compound; space group; case; theory; specific surface energy [J/m²]
Mg₄NiRh intermetallic; P6₂22, #180; (101̄5) surface plane, non-spin-polarized; r2SCAN+rVV10; 1.37